DFT results

With r2SCAN+D3(BJ), we obtain for 2H-WSe2 in P6_3/mmc, #194 (+1.5% shear strain between [11-20] and [0001]) a lowest zone-centre optic mode frequency (negative when imaginary) of 21.93 cm-1. Calculations on HfTiCN in P-6m2, #187 with DFT (PBEsol) (remark: without LO-TO splitting) yield a top zone-centre optical mode of 694 cm-1. Calculations on InGa3NP2As in Pmm2, #25 (-3% biaxial strain in the (001) plane) with SCAN yield a calculated E_g of 0.00 eV. With DFT (PBEsol), we obtain for Sc3AlN4 in C2/m (+1.5% biaxial strain in the (001) plane) a cell volume per atom of 10.7 Å3/atom.